At the r2SCAN+rVV10 with HSE06 band edges level, Au(001) on top of Li-terminated LiAlO₂(101) shows an electron injection barrier of 3.55 eV.

At the r2SCAN with HSE06 band edges level, TaC on GaAs(110) (remark: this method failed a lab check: a barrier's change between two contacts on one III–V crystal; this method failed a lab check: a barrier's change between two nitrides or other such compounds on Si or Ge) shows an electron injection barrier of 0.17 eV and a hole injection barrier of 1.05 eV.

At the r2SCAN with HSE06 band edges level, the VSi₂/Si(001) metal-semiconductor junction (remark: this method failed its lab check) shows an electron injection barrier of 0.65 eV and a hole injection barrier of 0.46 eV. As measured, VSi2 on Si has a Schottky barrier for electrons of 0.65 eV (n-type, highest reported value).

According to r2SCAN with HSE06 band edges, the PtSn/In₂AsP(110) metal-semiconductor junction (remark: this method failed its lab check) has an electron injection barrier of 0.10 eV and a hole injection barrier of 0.65 eV.